r²SCAN on r²SCAN+rVV10 geometries predicts that a surface Zn atom (bonded to 3 O; 1.5 Å below the adsorbate-free surface's top heavy atom) beside intact adsorbed Si2H6 on (0001)-oriented wurtzite-phase ZnO, surface-hydroxylated to 5.6 bridging OH groups/nm² (coverage 0.92 per nm²) (remark: the slab has an unscreened polarization field; at best metastable, as a reacted form is lower; a bond of the surface opens) has a Bader charge of Zn (ground state) of 1.22 e and a Bader charge of Zn (with the core hole, counting its charge) of 1.80 e.